DFT results

single Nb atom adsorbed at an A-type, square-microfaceted step of Ru(0001) | transition-state theory on RPBE with PBEsol's prefactor (remark: the same calculation in r2SCAN+rVV10 missed its lab check on barriers) | intralayer hop rate per path on the terrace, 25 °C: 86000 s⁻¹ | intralayer hop rate per path on the terrace, 100 °C: 2.8e+06 s⁻¹ | intralayer hop rate per path on the terrace, 250 °C: 1.5e+08 s⁻¹ | intralayer hop rate per path on the terrace, 400 °C: 1.3e+09 s⁻¹
isolated Al adatom at an Mg-alloyed A-type step edge on Al(111) (Mg in alternate edge sites) | transition-state theory on PBEsol with r²SCAN+rVV10's prefactor (remark: the same calculation in r2SCAN+rVV10 missed its lab check on barriers; the adatom is metastable, as it's lower once it enters or rearranges the surface; the added element's arrangement is assumed; only a scale, as the barrier is under 3 kT) | intralayer hop rate per path on the terrace, 100 °C: 3.2e+11 s⁻¹ | intralayer hop rate per path on the terrace, 250 °C: 6.4e+11 s⁻¹ | intralayer hop rate per path on the terrace, 400 °C: 9.5e+11 s⁻¹
single Bi atom adsorbed at the B step edge (triangular microfacet) of Zn(0001) | transition-state theory on r²SCAN+rVV10 (remark: this method missed its lab check on barriers; the adatom is metastable, as it's lower once it enters or rearranges the surface; only a scale, as the barrier is under 3 kT) | intralayer hop rate per path on the terrace, 25 °C: 1.3e+11 s⁻¹ | intralayer hop rate per path on the terrace, 100 °C: 2.1e+11 s⁻¹ | intralayer hop rate per path on the terrace, 250 °C: 3.5e+11 s⁻¹ | intralayer hop rate per path on the terrace, 400 °C: 4.6e+11 s⁻¹
single Fe atom adsorbed at an A-type, square-microfaceted step of Cu(111) | transition-state theory on RPBE with r²SCAN+rVV10's prefactor (remark: the same calculation in r2SCAN+rVV10 missed its lab check on barriers; only a scale, as the barrier is under 3 kT) | intralayer hop rate per path on the terrace, 25 °C: 2.2e+11 s⁻¹ | intralayer hop rate per path on the terrace, 100 °C: 3.5e+11 s⁻¹ | intralayer hop rate per path on the terrace, 250 °C: 5.9e+11 s⁻¹ | intralayer hop rate per path on the terrace, 400 °C: 7.8e+11 s⁻¹
single Mg atom adsorbed at an A-type, square-microfaceted step of Hf(0001) | transition-state theory on PBEsol (remark: the same calculation in r2SCAN+rVV10 missed its lab check on barriers; only a scale, as the barrier is under 3 kT) | intralayer hop rate per path on the terrace, 100 °C: 2.3e+11 s⁻¹ | intralayer hop rate per path on the terrace, 250 °C: 4.6e+11 s⁻¹ | intralayer hop rate per path on the terrace, 400 °C: 6.9e+11 s⁻¹
single Cr atom adsorbed at the B step edge (triangular microfacet) of Pd(111) | transition-state theory on PBEsol (remark: the same calculation in r2SCAN+rVV10 missed its lab check on barriers; the adatom is metastable, as it's lower once it enters or rearranges the surface; only a scale, as the barrier is under 3 kT) | intralayer hop rate per path on the terrace, 100 °C: 1.8e+11 s⁻¹ | intralayer hop rate per path on the terrace, 250 °C: 3.7e+11 s⁻¹ | intralayer hop rate per path on the terrace, 400 °C: 5.6e+11 s⁻¹
single Bi atom adsorbed at an A-type, square-microfaceted step of Os(0001) | transition-state theory on RPBE with r²SCAN+rVV10's prefactor (remark: the same calculation in r2SCAN+rVV10 missed its lab check on barriers; only a scale, as the barrier is under 3 kT) | intralayer hop rate per path on the terrace, 400 °C: 9.5e+10 s⁻¹
single Pt adatom at a close-packed step on vicinal Au(100) | transition-state theory on PBEsol with r²SCAN+rVV10's prefactor (remark: the same calculation in r2SCAN+rVV10 missed its lab check on barriers; the adatom is metastable, as it's lower once it enters or rearranges the surface) | intralayer hop rate per path on the terrace, 25 °C: 1.5e-09 s⁻¹ | intralayer hop rate per path on the terrace, 100 °C: 2.7e-05 s⁻¹ | intralayer hop rate per path on the terrace, 250 °C: 2.0 s⁻¹ | intralayer hop rate per path on the terrace, 400 °C: 970 s⁻¹
single Rh adatom at a close-packed step on vicinal Ni(100) | transition-state theory on r²SCAN+rVV10 with RPBE's prefactor (remark: this method missed its lab check on barriers) | intralayer hop rate per path on the terrace, 25 °C: 0.00063 s⁻¹ | intralayer hop rate per path on the terrace, 100 °C: 0.89 s⁻¹ | intralayer hop rate per path on the terrace, 250 °C: 3400 s⁻¹ | intralayer hop rate per path on the terrace, 400 °C: 340000 s⁻¹
single Pt atom adsorbed at the B step edge (triangular microfacet) of Zr(0001) | transition-state theory on RPBE with PBEsol's prefactor (remark: the same calculation in r2SCAN+rVV10 missed its lab check on barriers; the program warned about an electronic state; the slab's magnetism may be an artefact) | intralayer hop rate per path on the terrace, 25 °C: 8.2e+07 s⁻¹ | intralayer hop rate per path on the terrace, 100 °C: 6.5e+08 s⁻¹ | intralayer hop rate per path on the terrace, 250 °C: 6.8e+09 s⁻¹ | intralayer hop rate per path on the terrace, 400 °C: 2.5e+10 s⁻¹
single Pt atom adsorbed at the B step edge (triangular microfacet) of Co(0001) | transition-state theory on r²SCAN+rVV10 with RPBE's prefactor (remark: this method missed its lab check on barriers; the adatom is metastable, as it's lower once it enters or rearranges the surface; only a scale, as the barrier is under 3 kT) | intralayer hop rate per path on the terrace, 25 °C: 2.8e+11 s⁻¹ | intralayer hop rate per path on the terrace, 100 °C: 4e+11 s⁻¹ | intralayer hop rate per path on the terrace, 250 °C: 5.9e+11 s⁻¹ | intralayer hop rate per path on the terrace, 400 °C: 7.4e+11 s⁻¹
single Cu atom adsorbed at an A-type, square-microfaceted step of Ti(0001) | transition-state theory on RPBE with PBEsol's prefactor (remark: the same calculation in r2SCAN+rVV10 missed its lab check on barriers; only a scale, as the barrier is under 3 kT) | intralayer hop rate per path on the terrace, 25 °C: 4.6e+11 s⁻¹ | intralayer hop rate per path on the terrace, 100 °C: 6.2e+11 s⁻¹ | intralayer hop rate per path on the terrace, 250 °C: 8.9e+11 s⁻¹ | intralayer hop rate per path on the terrace, 400 °C: 1.1e+12 s⁻¹
single Mo atom adsorbed at the B step edge (triangular microfacet) of Re(0001) | transition-state theory on r²SCAN+rVV10 (remark: this method missed its lab check on barriers) | intralayer hop rate per path on the terrace, 25 °C: 9.2e+06 s⁻¹ | intralayer hop rate per path on the terrace, 100 °C: 1.1e+08 s⁻¹ | intralayer hop rate per path on the terrace, 250 °C: 2e+09 s⁻¹ | intralayer hop rate per path on the terrace, 400 °C: 9.8e+09 s⁻¹
single W adatom at a close-packed step on vicinal Ta(110) | transition-state theory on PBEsol (remark: the same calculation in r2SCAN+rVV10 missed its lab check on barriers) | intralayer hop rate per path on the terrace, 25 °C: 0.74 s⁻¹ | intralayer hop rate per path on the terrace, 100 °C: 230 s⁻¹ | intralayer hop rate per path on the terrace, 250 °C: 160000 s⁻¹ | intralayer hop rate per path on the terrace, 400 °C: 6.1e+06 s⁻¹